[HSE06, on the structure from r2SCAN+rVV10, of the electrons alone, at long wavelengths] SbAsSe3 (space group P3m1): HSE06-calculated refractive-index anisotropy Δn = 1.729, refractive index n (HSE06) = 4.584
[DFT (r2SCAN)] Sr2AlNbO6 (space group Fm-3m), (100) surface: specific surface energy = 1.38 J/m^2
[hybrid DFT (HSE06)] PtSiS3 (space group #12): calculated bandgap = 2.70 eV
[r2SCAN+rVV10] InSnS2(001) (space group #123): specific surface energy = 0.15 J/m^2
[hybrid DFT (HSE06)] Li2Zn3Ge3P4S4 (space group #81): magnetic moment per atom = 0.00 Bohr magnetons per atom
[rev-vdW-DF2] Ag4Br (space group Cmcm): magnetic moment per atom = 0.00 Bohr magnetons per atom
[hybrid DFT (HSE06)] TlMoBr4 (space group #14): calculated Eg^dir = 3.12 eV
[DFT (r2SCAN)] Sc3Zr2N5 (space group #12), spin-orbit: if heavy: r2SCAN square-wire resistivity ρ (w = 8 nm, T = 300 K, any SOC correction included) = 21.4 micro-ohm cm